Simulation summary

rhombohedral CsBe2BO3F2 [R32, #155] | r²SCAN | shear modulus: 37.3 GPa | Young modulus: 92.4 GPa | Poisson ratio (ν): 0.24 | theoretical density: 3.36 g/cm³ | bulk modulus of elasticity: 42.2 GPa | universal anisotropy index (5G_V/GR + KV/KR − 6): 3.9
tetragonal CoFeYSi2 [I-4m2, #119] | r²SCAN | shear modulus: 104 GPa | Young modulus: 243 GPa | Poisson ratio (ν): 0.17 | theoretical density: 5.88 g/cm³ | bulk modulus of elasticity: 122 GPa | universal anisotropy index (5G_V/GR + KV/KR − 6): 0.07
Cs2MnSnTe4 [Fddd] | r²SCAN+rVV10 | shear modulus: 6.0 GPa | Young modulus: 15.6 GPa | Poisson ratio (ν): 0.31 | theoretical density: 4.81 g/cm³ | bulk modulus of elasticity: 13.2 GPa | universal anisotropy index (5G_V/GR + KV/KR − 6): 0.92
monoclinic AuNaSe2 [P21/c, #14] | r²SCAN | shear modulus: 14.1 GPa | Young modulus: 36.4 GPa | Poisson ratio (ν): 0.29 | theoretical density: 6.46 g/cm³ | bulk modulus of elasticity: 28.3 GPa | universal anisotropy index (5G_V/GR + KV/KR − 6): 1.4